Simulation summary

With LDA, we obtain for rhombohedral PtMnTe in R3m (remark: doubtful: it includes the strain energy of another functional's geometry) a heat of formation of 0.06 eV per atom.
Calculations on Ga3AlNP3 in Amm2 with r2SCAN yield a heat of formation of -0.49 eV per atom.
With N12, we obtain for monoclinic GaTa2Cl6 in C2/m (remark: doubtful: it includes the strain energy of another functional's geometry) a heat of formation of -0.95 eV per atom.
Calculations on tetragonal TiCu2MgO4 in I-4 with r2SCAN yield a heat of formation of -2.07 eV per atom.
With MS0, we obtain for tetragonal AlCo4Ti3 in P4/mmm a heat of formation of -0.70 eV per atom.
With vdW-DF, we obtain for cubic TiZnBr6 in Fm-3m a heat of formation of -1.08 eV per atom.
Calculations on L21 AlFeNi2 with TM yield a heat of formation of -0.32 eV per atom.
Calculations on CoNi12Ag3 in P4/mmm with PBEsol yield a heat of formation of 0.17 eV per atom.